Simulation summary

In2AlGaN2As2 in Pmm2, 1 + 1 superlattice
functional: PBE+D3(BJ)
average DOS within approximately ±0.4 eV of the Fermi level: 0.243 states/eV per atom